Simulation summary

HSE06 hybrid DFT predicts that interstitial H near the interface of nitrided SiO2 on Si(110) (0.5 Å into the amorphous SiO2 from interface 1, bonded to 1 N at charge +1, bonded to 1 Si at charge -1) (remark: one site in one model; one charge is only metastable; this method missed its lab check) has a thermodynamic transition level ε(+1/-1) relative to the Si valence band maximum of 1.31 eV, an E_CBM(Si) − ε(+1/-1) of -0.18 eV, an E(+1/-1) − EV, with EV of amorphous SiO₂ of 4.79 eV and a separation between the amorphous SiO₂ conduction-band edge and the +1/-1 trap level, EC − Et of 2.68 eV.
HSE06 hybrid DFT gives interstitial carbon near the interface between Si₄O₅N₂ and Si(001) (0.7 Å into the Si from interface 2, bonded to 1 H + 3 Si at charge +2, bonded to 3 Si at charge -2) (remark: one site in one model; one charge is only metastable; includes a wider rearrangement of the stack; its rebonding leaves an atom further out short of a bond; not converged with the cell's size; this method missed its lab check) a thermodynamic transition level ε(-1/-2) relative to the Si valence band maximum of 1.48 eV, an E_CBM(Si) − ε(-1/-2) of -0.36 eV, an E(-1/-2) − EV, with EV of amorphous Si₄O₅N₂ of 3.69 eV and a separation between the amorphous Si₄O₅N₂ conduction-band edge and the -1/-2 trap level, EC − Et of 2.31 eV.
r2SCAN meta-GGA gives oxygen vacancy near the interface of silicon (001) with HfSiO₄ (2.7 Å into the amorphous HfSiO4 from interface 1, the upper (001) face of Si against HfSiO4, at a site bonded to 2 Hf + 1 Si) (remark: one site in one model; one charge is only metastable; includes a wider rearrangement of the stack; not converged with the cell's size; a lower structure may be missing; the same calculation in HSE06 missed its lab check) a thermodynamic transition level ε(+2/+1) relative to the Si valence band maximum of 0.82 eV.
HSE06 hybrid DFT gives the P_Si–H complex near the Si(001)/HfO₂ interface (3.1 Å into the Si from interface 1, the upper (001) face of Si against HfO2) (remark: one site in one model; one charge is only metastable; its depth differs with its charge; this method missed its lab check) a thermodynamic transition level ε(+2/+1) relative to the Si valence band maximum of 2.34 eV, a thermodynamic transition level ε(+2/0) relative to the Si valence band maximum of 1.21 eV and a thermodynamic transition level ε(0/-2) relative to the Si valence band maximum of 1.74 eV.